Compound & Theory & Result \\
\hline
t-HfO$_2$ (001)/monoclinic InTaO$_4$ (010) heterojunction & r2SCAN+rVV10 with HSE06 band edges & valence band lineup (HfO$_2$ measured from InTaO$_4$) 0.221 eV; conduction band lineup (HfO$_2$ measured from InTaO$_4$) 1.17 eV \\
orthorhombic InGaN$_2$ (100) [wurtzite (11-20)]/cubic Si (110) interface & r2SCAN+rVV10 & work of interfacial separation 2.48 J m⁻²; minimum interfacial distance 1.74 Å; dipole-induced potential shift at the interface -1.05 eV \\